compound & case & theory & C_Q(⁶⁹Ga) [MHz] & atomic spin population (Voronoi partitioning) [electrons] \\
\hline
GaN & hydrogen–lithium defect pair (Hᵢ–Li_{Ga}), charge +1, spin 1, about Cs symmetry, nucleus: Ga with 4 N at 1.93 to 1.95 Å, 1.95 Å from the atom with the most spin, mean of 2 alike, the higher in isotropic coupling's size of 2 such & r2SCAN on HSE06 geometries & 11.3 & -0.006 \\